| Formula | Symmetry | Case | Theory | Remark | Result |
|---|---|---|---|---|---|
| Au2Ag | Immm, no. 71 | neutral Vac_Au, supercell of 27 atoms | GGA-PBE | - | density of states within about 0.4 eV of the Fermi energy 0.239 states/eV per atom |
| Hf3CoNiSi3 | Cmc21 | - | LDA | - | density of states within about 0.4 eV of the Fermi energy 0.622 states/eV per atom |
| ZrV2 | I41/amd, no. 141 | Na_Zr, (001)-oriented, in-plane biaxial strain of +2.4%, 1 of 8 sites doped | GGA-PBEsol | - | density of states within about 0.4 eV of the Fermi energy 1.528 states/eV per atom |
| WTi3Si3Ge | Pm, no. 6 | - | GGA-PBE | - | density of states within about 0.4 eV of the Fermi energy 0.591 states/eV per atom |
| WVS4 | P-6m2, no. 187 | neutral Va_S (next to 3 W), supercell of 24 atoms | PBE+D3(BJ) | - | density of states within about 0.4 eV of the Fermi energy 0.343 states/eV per atom; spin polarisation in the vicinity of the Fermi level -21.42 %; total spin moment m_s of the cell 3.09 μB; largest local magnetic moment (spin contribution) 0.634 μB |
| Ta2NbN3 | P-6, no. 174 | neutral Ta_Nb, supercell of 36 atoms | BLYP | - | density of states within about 0.4 eV of the Fermi energy 0.122 states/eV per atom |
| A15 Cr3Si | - | - | GGA-PBE | - | density of states within about 0.4 eV of the Fermi energy 0.690 states/eV per atom |
| Hf3ScN4 | Pm-3m, no. 221 | - | GGA-PBEsol | doubtful | density of states within about 0.4 eV of the Fermi energy 0.258 states/eV per atom |
| Pt3TeS3Se2 | Cm, no. 8 | neutral Vac_Se (site 2 of 2), supercell of 27 atoms | GGA-PBE | - | density of states within about 0.4 eV of the Fermi energy 0.287 states/eV per atom |
| Mo3ReS8 | Pmm2 | neutral S vacancy (site 4 of 4), 24-atom cell | GFN1-xTB (tight binding) | doubtful: it relaxed to a cell whose proportions differ from the given one's by over 8% | density of states within about 0.4 eV of the Fermi energy 0.211 states/eV per atom |
| NbMoS4 | P-6m2, no. 187 | Ta_Nb, (0001)-oriented, in-plane biaxial strain of +3%, 1 of 4 sites doped | optB88-vdW | - | density of states within about 0.4 eV of the Fermi energy 0.364 states/eV per atom |
| Sn3Ge5 | Pmc21, no. 26 | As_Ge (site 4 of 5), doped with 10% arsenic | GGA-PBEsol | - | density of states within about 0.4 eV of the Fermi energy 0.185 states/eV per atom |
| Ge3C | P-4m2, no. 115 | - | GFN1-xTB (tight binding) | - | density of states within about 0.4 eV of the Fermi energy 0.049 states/eV per atom |
| TiMoSeTe3 | P3m1, no. 156 | - | LDA | - | density of states within about 0.4 eV of the Fermi energy 0.462 states/eV per atom |
| Si2GeC | P-4m2, no. 115 | - | GGA-PBEsol | - | density of states within about 0.4 eV of the Fermi energy 0.201 states/eV per atom |
| TaNbN | P31m | neutral Nb-on-Ta antisite, 27-atom cell | r²SCAN | - | density of states within about 0.4 eV of the Fermi energy 0.377 states/eV per atom |
| NbMo3S8 | Pmm2, no. 25 | - | LDA | doubtful | density of states within about 0.4 eV of the Fermi energy 0.239 states/eV per atom |
| Ni3Cu3Sb2 | P-4m2 | Si substituting for Sb (next to 4 Cu and 8 Ni), 12.5% Si | r2SCAN+SOC | - | density of states within about 0.4 eV of the Fermi energy 0.492 states/eV per atom |
| milotaite (PdSbSe) | - | neutral Vac_Se, supercell of 24 atoms | GGA-PBEsol | - | density of states within about 0.4 eV of the Fermi energy 0.417 states/eV per atom |
| KPb2 | Fd-3m | neutral Pb interstitial, 24-atom cell | SCAN | - | density of states within about 0.4 eV of the Fermi energy 0.407 states/eV per atom |
| NbSnS2 | P63/mmc, no. 194 | O_S, doped with 25% oxygen | r²SCAN | - | density of states within about 0.4 eV of the Fermi energy 0.292 states/eV per atom |
| 1T-TiSe2 | P-3m1, no. 164 | neutral Cu_i, -3.6% biaxial strain in the (0001) plane, 27-atom supercell | GFN1-xTB (tight binding) | doubtful: it relaxed to a cell whose proportions differ from the given one's by over 8% | density of states within about 0.4 eV of the Fermi energy 0.851 states/eV per atom |
| WSiC2 | P63mc, no. 186 | Bi_Si, doped with 25% bismuth | revPBE | - | density of states within about 0.4 eV of the Fermi energy 0.339 states/eV per atom |
| YCo2Ge2 | I4/mmm, no. 139 | neutral Vac_Co, supercell of 25 atoms | LDA | doubtful: the average over energy may be far from the value at the Fermi level itself, and can even change the other way | density of states within about 0.4 eV of the Fermi energy 0.667 states/eV per atom |